monoclinic Sc2GeTe4 in C2/m, no. 12 by r2SCAN+rVV10 -> band centre from the valence band top (filled shells, Te 5s) -10.99 eV, electrons per atom (filled shells, Te 5p) 4.5, band centre from the valence band top (filled shells, Te 5p) -2.42 eV
Mg5Pt2 in Ibam by r²SCAN -> elastic constant (C44) 20.8 GPa, elastic constant (C55) 19.5 GPa, elastic constant (C66) 47.3 GPa